Simulation summary

## trigonal Ga2Ir2ScLa in P-3m1
r²SCAN results
D(E_F) with spin-orbit interaction: 0.74 per eV per atom

## monoclinic Cu8Pt2Rh in C2/m
r²SCAN results
D(E_F) with spin-orbit interaction: 0.37 per eV per atom
cohesive energy E_c including the spin-orbit interaction: 4.31 eV/atom

## monoclinic Zn3Ir2 in C2/m
r²SCAN results
D(E_F) with spin-orbit interaction: 0.44 per eV per atom
cohesive energy E_c including the spin-orbit interaction: 3.62 eV/atom

## tetragonal PtMnBiO6 in P42nm
r²SCAN results
D(E_F) with spin-orbit interaction: 0.14 per eV per atom